Computed values

weberite-type La3TaO7 (Cmcm), (011) surface, ending in O over 2 O, from the bulk band edges by DFT-r2SCAN -> VBM depth below vacuum 6.0 eV
Fe1 O6 Sr2 Ta1 (10-1) surface (P2_1/c), terminated by 2 O, with O beneath, from the bulk band edges by DFT-HSE06 -> VBM depth below vacuum 7.2 eV
Rb3H6TeO6Cl3 (R-3c), (02-21) surface, ending in H over O, H (out of HCl), HO2 (out of RbHO2) and Te, from the bulk band edges by DFT-HSE06 -> VBM depth below vacuum 7.5 eV
stannite copper cadmium germanium selenide (110) surface (I-42m), Se-terminated, with 2 Cu beneath, from the bulk band edges by DFT-r2SCAN -> VBM depth below vacuum 5.6 eV
F5 K2 Pd1 Rb1 (101) surface (P4/mbm), F-terminated, with F, RbPd (out of RbPdF) and F beneath, from the bulk band edges by DFT-r2SCAN -> VBM depth below vacuum 6.7 eV
Sr3CuPtO6 (C2/c), (11-1) surface, ending in Sr over Sr and 2 O, from the bulk band edges by DFT-r2SCAN -> VBM depth below vacuum 3.1 eV
Ti3Pt4Bi2Sb2 (I-42m), (101) surface, ending in half a plane of Bi over Pt, from the bulk band edges by DFT-r2SCAN -> VBM depth below vacuum 4.5 eV
Ag1 Hg1 P1 S4 (10-1) surface (Pc), S-terminated, with 2 S beneath, from the bulk band edges by DFT-r2SCAN -> VBM depth below vacuum 6.5 eV
Rb2Be2Si2O7 (Pnn2), (010) surface, ending in Si over Be2O6, from the bulk band edges by DFT-r2SCAN -> VBM depth below vacuum 6.5 eV
ZnV3O8 (Iba2), (110) surface, ending in O over O and 2 O, from the bulk band edges by r2SCAN+U -> VBM depth below vacuum 6.4 eV
CrN (chromium(III) nitride) (Immm), (211) face, N-terminated, with Cr beneath, from the bulk band edges by DFT-HSE06 -> VBM depth below vacuum 5.4 eV
Ca2 Cu1 F8 (20-1) surface (C2/m), F-terminated, with F and Ca beneath, from the bulk band edges by DFT-r2SCAN (remark: The electron affinity lies outside the usual range, so it may be wrong) -> VBM depth below vacuum 9.4 eV
SiP2O7 (silicon diphosphate) (P6_3/m), (10-10) face, terminated by 2 O (out of P2O3), with P2O (out of P2O3) and 2 O beneath, from the bulk band edges by DFT-r2SCAN -> VBM depth below vacuum 11.9 eV
Ca2 O5 W1 (20-1) surface (C2), Ca-terminated, with O beneath, from the bulk band edges by DFT-HSE06 -> VBM depth below vacuum 6.3 eV
Ba4CaS5 (R-3m), (10-14) surface, ending in half a plane of CaS over Ba, from the bulk band edges by r2SCAN+rVV10 -> VBM depth below vacuum 4.6 eV
mullite-type LaMn2O5 (010) surface, terminated by 2 O, with La beneath, from the bulk band edges by DFT-HSE06 -> VBM depth below vacuum 7.6 eV